First-principles data

With r2SCAN+rVV10, we obtain for the etch step F2(g) → F (on 1 C) + F (on 1 Si) (F2 breaking its F-F bond) on bare (11-20)-oriented 4H-SiC (1.07 nm² slab cell) a zero-point correction to the reaction energy (from the separated reactants to the product) of 0.07 eV.

With r2SCAN+rVV10, we obtain for the reaction Nb-O + H2S → Nb-SH + H-O of one molecule with one Nb-O bond in amorphous Nb2O5 (at one 3.39 Å bond picked for a low transition state, with the attacked Nb bonded to 5 O, and the leaving O to 2 Nb at angles of 113° and 134° to the bond) (remark: a learned potential made the glass; other bonds change too; the attacked bond doesn't fully break; counted from a lower form of the glass) a zero-point correction to the reaction energy (from the free gas and the empty glass) of 0.17 eV.